| Crystal | Symmetry | System | Theory | Result |
|---|---|---|---|---|
| ordered Sc0.5In0.5N | #115 | +1% biaxial strain in the (001) plane, other dimensions held | PBE | conduction-band effective mass 0.26 mₑ |
| MgZnSe2 | P3m1 | -1% biaxial strain in the (0001) plane | PBEsol | mean atomic volume 23.9 A^3/atom |
| C15 Laves phase Rh2Ba | - | - | r2SCAN | heat of formation -0.15 eV/atom |
| Al2Ti | #63 | - | PET-OMAD-S (machine-learned potential) | shear modulus (VRH average) 63.98 GPa; VRH-averaged elastic modulus E 157.6 GPa; Poisson's ratio (Hill) 0.232; polycrystalline P-wave velocity 7.169 km/s; isotropic aggregate VS 4.236 km/s; θD^el 556.7 K |